compound & system & method & remark & result \\
\hline
Hf$_{0.5}$Zr$_{0.5}$O$_{2}$:Al,Ta (12.5 and 12.5 cat%, respectively) in the monoclinic P21/c phase & unstressed, disorder represented by a single Hf$_{12}$Zr$_{12}$Al$_{4}$Ta$_{4}$O$_{64}$ quasirandom cell & r²SCAN+rVV10 & - & mean strain-clamped static permittivity, electronic plus ionic 19.4; minimum principal value of the static relative permittivity tensor at fixed strain 16.2; second-largest principal static permittivity at constant strain 20.2; highest principal static k value at fixed strain 21.8 \\
near-interface H_i at the GaN(0001)/pseudomorphic Al$_{0.25}$Ga$_{0.75}$N interface & GaN side of interface 1 ((0001) Ga face, adjoining Al$_{0.25}$Ga$_{0.75}$N), distance 5.3 Å, bonded neighbors 1 N for charge +1 and 3 Ga for charge -1 & HSE06 hybrid DFT & one site in one model & net spin magnetic moment in charge state 0 1 μB; intrinsic atomic orbital charge, H atom, q = 0 0.05 e; highest Hirshfeld atomic spin density, on H, q = 0 0.36 μB \\